Calculated properties

Formula; Symmetry; Case; Functional; Remark; Result
Sc₄Pd₂AgIn; R3̄m, no. 166; neutral Sc-on-In antisite, 32-atom supercell, elemental reference states; PET-OMat-S (machine-learned potential); -; defect formation energy 1.53 eV
CrAl₁₂; Im3̄, no. 204; -; DFT-PBEsol; without LO-TO splitting; highest phonon wavenumber at q = 0 (without LO–TO splitting) 368 1/cm
Ge₁₄Sb₂Se₁₉; P1, no. 1; middle impurity pair; rVV10; -; D(E) averaged from about 0.4 eV below to about 0.4 eV above EF 0.449 states/eV per atom
Sr₅Sn₂; -; slab model of the (001) surface, thickness ~8 Å, Pb replacing the outermost Sn atoms; DFT-PBEsol; -; "mean nearest-neighbour distance 3.318 angstrom; vertical distance between the top and bottom atoms 6.982 angstrom; first-neighbor distance from a substitutional site to the film's host atoms 3.248 angstrom"
ordered InP₀.₅As₀.₅; Cm, no. 8; C incorporated on the P sublattice (site 1 of 4), 1/8 substitution; DFT-r2SCAN; -; "lattice parameter a 13.98 angstrom; unit cell dimension b 4.179 angstrom; lattice parameter c 14.64 angstrom; mean distance between the dopant and its 4 nearest neighbours 2.224 angstrom; relative change in volume per atom -2.724 %"
LaPd₄Ge₂; P4₂/mnm, no. 136; -; DFT-PBEsol; -; lowest zone-center optical phonon frequency (negative if imaginary) 67.99 1/cm
Nb₃W; P4/mmm, no. 123; -; DFT-PBEsol; -; theoretical band gap Eg 0.00 eV
AgCu₂; P3̄m1, no. 164; (112̄0) facet, 4.0-Å-thick slab; PET-MAD-S 1.6 (machine-learned potential); -; surface formation energy 1.45 J m-2
InAl₂AsSb₂; Imm2, no. 44; -; DFT-PBEsol; -; lowest zone-center optical phonon frequency (negative if imaginary) 55.81 1/cm
Ru₂AlSi; P4/mmm, no. 123; (110) facet, 8.3-Å-thick slab; DFT-r2SCAN; -; WF 4.77 eV
RhPdCu6; P4/mmm; neutral Cu vacancy (next to 8 Cu and 4 Pd), 32-atom cell; r2SCAN+SOC; -; D(E) averaged from about 0.4 eV below to about 0.4 eV above EF 0.650 states/eV per atom
ordered Mg₀.₅Zn₀.₅RhGa; P3̄m1, no. 164; neutral vacancy on the Mg sublattice, supercell of 36 atoms; DFT-r2SCAN; -; D(E) averaged from about 0.4 eV below to about 0.4 eV above EF 0.398 states/eV per atom
ZrPdSi; P-62m; (10-10) surface, 22.8 Å film; DFT-HSE06; -; WF 3.18 eV
BaCaZn2Ga2; P-3m1; Tl substituting for Ga, 1 in 8; PET-MAD-S 1.6 (machine-learned potential); -; substitutional energy 0.24 eV
SrRu₂O₆; P3̄1m, no. 162; Pt incorporated on the Ru sublattice, 1/6 substitution; BEEF-vdW; -; theoretical HOMO-LUMO gap 0.000 eV
Sr₂IrZn; R3m, no. 160; -; DFT-PBEsol; without LO-TO splitting; highest phonon wavenumber at q = 0 (without LO–TO splitting) 217 1/cm
TaMoCo5Pt; Amm2; Hf substituting for Ta, 1 in 4; BEEF-vdW; -; "D(E) averaged from about 0.4 eV below to about 0.4 eV above EF 0.893 states/eV per atom; degree of spin polarisation around EF -14.60 %; total spin magnetic moment of the cell 8.892 Bohr magnetons; maximum local spin moment 0.648 Bohr magnetons"
ordered Cs₀.₅Rb₀.₅CdP; C2/m, no. 12; -; AM05; -; CBM effective mass 0.04 m0
TiTaCo₂Al₄; P4mm, no. 99; -; DFT-r2SCAN; -; "lattice parameter a 3.832 angstrom; lattice parameter c 7.836 angstrom"
Mn₂CoAl₃; P4/mmm, no. 123; neutral vacancy on the Co sublattice, 24-atom supercell, elemental reference states; DFT-r2SCAN; -; defect formation energy 1.23 eV
Be2Zn3SSe4; Cm; neutral S interstitial, 30-atom cell; DFT-r2SCAN; -; maximum change in position of a host atom 1.099 angstrom
BaMg2AuSi; I4mm; -; DFT-PBEsol; -; volume per atom 23.8 A^3/atom
RaSrHfSnO₆; F4̄3m, no. 216; Nb incorporated on the Hf sublattice, 1/4 substitution; DFT-HSE06; -; "total spin magnetic moment of the cell 1 Bohr magnetons; maximum local spin moment 0.757 Bohr magnetons"
Y₂PdGa₇; P4̄m2, no. 115; neutral vacancy on the Ga sublattice (site 5 of 5), 30-atom supercell, elemental reference states; DFT-HSE06; doubtful: it includes the strain energy of another functional's geometry; defect formation energy -0.10 eV
PtAg₂Hg₂Cu₃; Pmmm, no. 47; -; r2SCAN+SOC; -; D(E) averaged from about 0.4 eV below to about 0.4 eV above EF 0.298 states/eV per atom
Nb₂Co₃Sn; -; slab model of the (101̄0) surface, approximately 9 Å thick, indexed in the ordered unit cell, with Rh on the outermost Co sites; DFT-HSE06; -; WF 4.40 eV
antiperovskite Cu₄N; -; -; PET-OMat-S (machine-learned potential); -; volume per atom 11.4 A^3/atom
Y₃Ru₃Ga₈; C2/m, no. 12; neutral Ga-on-Ru antisite (6-fold site), supercell of 28 atoms; DFT-PBEsol; -; D(E) averaged from about 0.4 eV below to about 0.4 eV above EF 0.508 states/eV per atom
ordered Cd₀.₂₅Zn₀.₇₅Te; Cm, no. 8; -; DFT-HSE06; -; shortest interatomic contact 2.641 angstrom
ordered Sc₃Hf₀.₅Ti₁.₅N₄; Cm, no. 8; -; DFT-PBEsol; -; "D(E) averaged from about 0.4 eV below to about 0.4 eV above EF 0.373 states/eV per atom; energy relative to the composition-weighted average of Sc₃Hf₂N₄ and Sc₃Ti₂N₄ in their R3̄m forms 5.601 meV atom⁻¹"
Ag₅Pb₂O₆; P3̄1m, no. 162; Sb incorporated on the Pb sublattice, 1/4 substitution; DFT-PBEsol; -; D(E) averaged from about 0.4 eV below to about 0.4 eV above EF 0.097 states/eV per atom
Pt₈Al; I4/mmm, no. 139; (100) facet, 4.1-Å-thick slab; DFT-HSE06; -; WF 5.15 eV